{"compound": "methylated a-SiO2 (SiOCH model) with 2.8 Si-CH3 and 1.4 OH per nm²", "system": "full inhibitor layer of aniline (bound by aniline → C6H6N* + H*, opening a bond of the surface), 1.45 nm² supercell, coverage of 4.1 molecules/nm²", "method": "ωB97M-V//r²SCAN+rVV10", "remark": "r2SCAN+rVV10 missed its lab check on layers' densities and losses; one patch of a glass that a learned potential made; sensitive to the site; the layer with a gap isn't in its best packing; the slab may have a lower form; this layer may not form", "reaction energy of putting back the most weakly held molecule [eV]": -0.67}